Simulation summary

Formula & System & Method & Remark & Result \\
\hline
CH$_2$CH(C)O* + O* → CHCH(C)O* + OH* on Rh(211) & - & harmonic transition-state theory on optB88-vdW//rev-vdW-DF2 & the same calculation in rev-vdW-DF2 missed its lab check on barriers & log10 of the forward rate constant in s⁻¹ (200 °C, per site at unit coverages) -2.7; log10 of the forward rate constant in s⁻¹ (300 °C, per site at unit coverages) 0.1; log10 of the forward rate constant in s⁻¹ (400 °C, per site at unit coverages) 2.1; log10 of the backward rate constant in s⁻¹ (300 °C, per site at unit coverages) 1.0 \\
unsupported (011) nanosheet comprising 4 cationic layers of m-Hf$_{0.5}$Zr$_{0.5}$O$_2$ (P21/c) & Hf and Zr in alternate planes, bare & r²SCAN+rVV10 & not checked against measurements & surface energy (mean of both faces) 1.82 J/m²; energy relative to the bulk monoclinic (P21/c) phase 1065.2 meV per cation; magnitude of the difference between its faces' vacuum levels 0.00 eV \\
reaction Ti(N(CH3)2)3(Cp)* → Ti(CH3NCH2)(N(CH3)2)2(Cp)* + H* on Al-terminated γ-TiAl(110) & - & r²SCAN+rVV10//rev-vdW-DF2 & the same calculation in rev-vdW-DF2 missed its lab check; the slab's lower magnetic state isn't used & activation barrier from the adsorbed reactant 1.09 eV; energy of the transition state relative to the gas-phase reactant -0.06 eV \\
slab model of the tetragonal ZrO$_2$ (112) surface (P42/nmc, free-standing, 8 cation layers) & indexed on a 3.6 × 3.6 × 5.2 Å cell, with 1 × (O replaced by 2 Cl) on each face per 37 Å² cell & r²SCAN+rVV10 & not checked against measurements; it may have no barrier to the lower form; only metastable & mean cation Bader charge in cation layer 1 (counted from the surface, mean of both faces) 2.61 e; mean cation Bader charge in cation layer 2 (counted from the surface, mean of both faces) 2.67 e; mean cation Bader charge in cation layer 3 (counted from the surface, mean of both faces) 2.69 e; mean cation Bader charge in cation layer 4 (counted from the surface, mean of both faces) 2.69 e \\
beta-SiC & Nb$_\text{Si}$ center, charge +1, no free-carrier scattering, 1e20 defects/cm³ & PBEsol (partly with r²SCAN force constants) + T-matrix and Boltzmann transport & the same calculation in r2SCAN missed its lab check on dopants that give free carriers; the defect's scattering is probably a little low; may not be converged in the phonon mesh; from a small supercell, whose images affect the defect strongly & reduction of the lattice thermal conductivity at 300 K 60 %; added thermal resistivity at 300 K 3.1 m K/kW \\
Si-I & Zr$_\text{i}$ center, in its lowest form at each charge & HSE06 & the spin is unsure & lowest principal value of the elastic dipole (positive if it expands the crystal) (charge +2, Fermi level at the valence band top) 10.4 eV; middle principal value of the elastic dipole (positive if it expands the crystal) (charge +2, Fermi level at the valence band top) 10.4 eV; highest principal value of the elastic dipole (positive if it expands the crystal) (charge +2, Fermi level at the valence band top) 11.9 eV \\
Si(001)-(2×1), bare except at the reaction site & reaction Cl* + H* → HCl(g) (recombinative desorption) at neighbouring atoms of two dimers in one row (Ge-Cl and Ge-H), 2.36 nm² cell & transition-state theory on r²SCAN+rVV10 & this method missed its lab check on barriers; a state with two lone dangling bonds may have a lower, spin-polarized form; the products lie above the transition state & log10 of the rate constant of crossing the barrier in s⁻¹ (400 °C) 2.5; log10 of the rate constant of crossing the barrier in s⁻¹ (600 °C) 4.9; log10 of the rate constant of crossing the barrier in s⁻¹ (800 °C) 6.4; log10 of the rate constant of crossing the barrier in s⁻¹ (1000 °C) 7.5 \\
the reaction (CH3)2NNH2* → N(CH3)2* + NH2* on Ir(111) & - & harmonic transition-state theory on RPBE//rev-vdW-DF2 & - & log10 of the forward rate constant in s⁻¹ (200 °C) 11.5; log10 of the forward rate constant in s⁻¹ (300 °C) 11.8; log10 of the forward rate constant in s⁻¹ (400 °C) 12.0; log10 of the backward rate constant in s⁻¹ (300 °C, per site at unit coverages) 4.0; log10 of the reaction probability per collision from the gas (300 °C) -3.1 \\
gaseous AlMe2(OH) & name: hydroxodimethylaluminium & ωB97X-D3(BJ) & - & Hirshfeld charge on the Al atom 0.62 e; Hirshfeld charge on each methyl ligand -0.18 e; Hirshfeld charge on the hydroxo ligand -0.25 e \\
bare (110) face of RuAl & surface Al atom (bonded to 6 Ru and 3 Al, and to F of the adsorbate; 0.1 Å above the adsorbate-free surface's top heavy atom) beside intact adsorbed TaF5, coverage 1.00 per nm² & r²SCAN on r²SCAN+rVV10 geometries & - & Bader charge of Al (ground state) 1.99 e; Bader charge of Al (with the core hole, counting its charge) 0.75 e \\
amorphous oxide with a metal composition of In:Ga:Zn = 1:1:4 & Zn atom (with a share of the trapped electrons; neighbours O at 1.91, 2.01 and 2.04 Å; nearest metal Ga at 2.50 Å; 3.28 Å from the defect) at interstitial H (charge -1; as a hydroxyl; nearest metals Zn at 2.5 Å, Zn at 2.5 Å, Zn at 2.5 Å, Zn at 2.6 Å and Zn at 3.1 Å) & r²SCAN ΔSCF & not checked against measurements; a learned potential made the glass; metals trap two of the electrons, and in HSE06 such forms are almost never as stable as charge +1; without the cell's charged background, about 0.2 eV higher per unit of positive charge & core-level Zn 2p binding-energy shift (relative to its element's mean in the defect-free film) -0.06 eV \\
initially bare bixbyite In2O3(111), after adsorbing 20.3 H per nm² & 1.78 nm² cell & r²SCAN+rVV10 & a rebuilt layer, which a real surface needn't reach; electrons probably enter the slab's conduction band, so it's sensitive to the cell and method & mean Bader charge before the modification (surface In bonded to 1 H of the added atoms) 1.90 e; mean Bader charge after the modification (surface In bonded to 1 H of the added atoms) 1.70 e; mean length of the intact back bonds to O before the modification (surface In bonded to 1 H of the added atoms) 2.165 Å; mean length of the intact back bonds to O after the modification (surface In bonded to 1 H of the added atoms) 2.211 Å \\
α-In2Se3-type monolayer of Ga2S3 in its polar form & the polar form is taken with its fourfold metal below and sixfold above, in an applied vertical field D/ε0, positive upward, atoms held fixed, steps are vacuum above minus below, without the applied field's own drop & LDA & not checked against measurements & electrostatic potential step at 2 V/nm -17.5 mV \\
gaseous Ni(vtms)(CO)2 & name: dicarbonyl(vinyltrimethylsilane)nickel & r²SCAN-D4//ωB97X-D3(BJ) & not checked against measurements & vertical electron affinity 0.43 eV; adiabatic electron affinity 0.77 eV; anion vertical detachment energy 1.02 eV \\
gas-phase reaction ZrCp2Cl2 → ZrCp2Cl + Cl & - & optB88-vdW//PBE0-D3(BJ) & not checked against measurements & reaction enthalpy at 298 K 427.8 kJ/mol \\
[Ru(OH)$_4$(H$_2$O)$_2$]- in aqueous media & octahedral, doublet & ωB97M-V/SMD//B3LYP-D4 with no outer waters & - & intrinsic atomic orbital charge on Ru 1.29 e; mean intrinsic atomic orbital charge per hydroxide ligand -0.64 e; mean intrinsic atomic orbital charge per water ligand 0.13 e; intrinsic atomic orbital charge on the most positive H 0.429 e; spin population on Ru 0.87 \\
the reaction BH3* → BH2* + H* on Ni(111) & - & r²SCAN+rVV10//rev-vdW-DF2 & the same calculation in rev-vdW-DF2 missed its lab check & activation barrier from the adsorbed reactant 0.36 eV; energy of the transition state relative to the gas-phase reactant -2.20 eV \\
zinc-blende InP & F$_\text{P}$ center, charge +2, F relaxed off the site, no free-carrier scattering & HSE06 (partly with r²SCAN force constants) + T-matrix and Boltzmann transport & the same calculation in r2SCAN missed its lab check on dopants that give free carriers; the defect's scattering is probably a little low; rough, as a distortion around the defect is nearly unstable & threshold defect concentration (lowering the lattice thermal conductivity at 300 K by 10%) 3.3e+17 cm⁻³; threshold defect concentration (lowering the lattice thermal conductivity at 300 K by 50%) 9.3e+18 cm⁻³ \\
gas-phase dissociative electron attachment e⁻ + ZnH(NEtMe) → Zn(NEtMe)⁻ + H & - & PBE0-D3(BJ)//ωB97X-D3(BJ) & not checked against measurements & thermochemical threshold energy at 0 K 2.06 eV \\
SiH on the Si-terminated IrSi(011) surface (axes b < a < c) & - & optB88-vdW//rev-vdW-DF2 & the same calculation in rev-vdW-DF2 missed its lab check & formation energy (against SiH4(g) and H2(g)) -0.81 eV \\
amorphous InGaZnO4 of low density (5.24 g/cm³) & O atom (bonded to 1 In, 2 Ga and 1 Zn at 1.85 to 2.36 Å), defect-free, quenched sample 3 & r²SCAN with semicore states & such values missed their lab check; a learned potential made the glass & quadrupole coupling C_Q of ¹⁷O -3.08 MHz \\
reaction Ni(EtCp)2* → Ni(cyclo[C(CHCH3)CHCHCHCH])(EtCp)* + H* on Ni/Si-terminated NiSi(111) & - & harmonic transition-state theory on optB88-vdW//rev-vdW-DF2 & the same calculation in rev-vdW-DF2 missed its lab check on barriers & log10 of the forward rate constant in s⁻¹ (200 °C) 4.9; log10 of the forward rate constant in s⁻¹ (300 °C) 6.5; log10 of the forward rate constant in s⁻¹ (400 °C) 7.6; log10 of the backward rate constant in s⁻¹ (300 °C, per site at unit coverages) -6.5; log10 of the reaction probability per collision from the gas (300 °C) 0.0 \\
Mo native oxide, modeled as a-MoO$_3$ with 4.1 OH/nm² & reaction O-H* + SiMe3(NMe2) → O-SiMe3* + HNMe2 (SiMe3(NMe2) = (dimethylamino)trimethylsilane), 1.46 nm² cell & r²SCAN+rVV10 & not checked against measurements; one patch of a glass that a learned potential made & reaction energy (from the separated reactants to the separated products) -1.07 eV \\
gas-phase ion-pair formation e⁻ + MoO2Cl(OEt) → MoO2(OEt)⁺ + Cl⁻ + e⁻ & - & CCSD(T)//ωB97X-D3(BJ) & not checked against measurements; some of this molecule's thresholds have a large triples correction & thermochemical threshold energy at 0 K 9.19 eV \\
wurtzite Al0.83Sc0.17N with Lu on 2.08% of the cation sites & stress-free, one quasi-random Al39Sc8LuN48 cell, single domain & r2SCAN & not checked against measurements & piezoelectric constant e33 1.88 C/m²; piezoelectric constant e31 -0.65 C/m²; piezoelectric constant e15 -0.29 C/m²; piezoelectric constant e31,f of a clamped film -1.47 C/m² \\
gas-phase reaction [ZnHEt]2 → 2 ZnHEt & - & a collision-limit estimate on ωB97M-V//PBE0-D3(BJ) & not checked against measurements; at the collision or kT/h limit & log10 of an upper bound on the high-pressure rate constant in s⁻¹ (200 °C) 13.0 \\
amorphous Si3N4 with 4.3 NH2 and 4.3 NH per nm² & reaction N-H* + Mo(MeCp)(CO)2(NO) → N-Mo(CO)2(NO)* + MeCpH (Mo(MeCp)(CO)2(NO) = dicarbonyl(methylcyclopentadienyl)(nitrosyl)molybdenum) at a full inhibitor layer of acetic acid (bound by AcOH + NH2* → C2H3O2* + NH3; 4.3 per nm²), less one molecule per cell,, 1.16 nm² cell, gas at 10 Pa & transition-state theory on r²SCAN+rVV10 & not checked against measurements; its edge-sharing tetrahedra may be unusually reactive; one patch of a glass that a learned potential made; the slab has a lower form; with estimated vibrations & log10 of the net rate per site in s⁻¹, ignoring competing reactions (150 °C) -18.8; log10 of the net rate per site in s⁻¹, ignoring competing reactions (250 °C) -15.7; log10 of the net rate per site in s⁻¹, ignoring competing reactions (350 °C) -13.5 \\
aqueous cleavage of the Si-O bond of SiH(SiH3)2-OH (a cluster model of silicon) by HF with H3O⁺ & 3 further explicit waters, etchant at 1 mol/L, its parts already together, associative path & DLPNO-CCSD(T)/CBS//B3LYP-D4 plus ωB97M-V/SMD solvation & this method missed its lab check & Gibbs energy barrier at 25 °C (largest rise from the reactants or any minimum reached first) 53.6 kJ/mol; log10 of the Eyring rate per bond in s⁻¹ (25 °C, 1 mol/L of preassociated etchant) 3.4 \\
gas-phase dissociative electron attachment e⁻ + Si(NMe2) → Si⁻ + NMe2 & - & CCSD(T)//ωB97X-D3(BJ) & not checked against measurements & thermochemical threshold energy at 0 K 2.54 eV \\
reaction Ru(CH2CHCHCH)(PhEt)* → Ru(PhEt)* + CH2CHCHCH* on Ru(0001) & PhEt: ethylbenzene & rev-vdW-DF2 & this method missed its lab check & activation barrier from the adsorbed reactant 0.17 eV \\
defect complex V_O + 2 F near the heterointerface of an amorphous HfO$_2$ film on amorphous InGaZn$_4$O$_7$ & 2.7 Å into the amorphous InGaZn4O7 from interface 1 & HSE06 & one site in one model; includes a wider rearrangement of the stack; not checked against measurements & binding energy (positive if bound) relative to 2 free F atoms (charge 0 before and after) 9.66 eV \\
unsupported (101) slab of rutile TiO$_2$ (space group P42/mnm) containing 2 cation layers & bare & HSE06 on r²SCAN+rVV10 geometries & not checked against measurements; the k-mesh can miss a band edge & ionisation energy (mean of both faces) 7.98 eV; electron affinity (mean of both faces) 3.92 eV; calculated band gap (counting any surface states) 4.05 eV \\